Nb2Se8I (I422): calculated and measured properties

Lattice constant a. Experiment gives 9.515 Å ((TaSe4)2I type, single crystal, X-ray diffraction). Calculations give 9.432 Å with PBEsol and 9.796 Å with PBE.

Lattice constant c. In the lab it is 12.8 Å ((TaSe4)2I type, single crystal, X-ray diffraction). Calculations give 12.76 Å with PBEsol and 12.97 Å with PBE.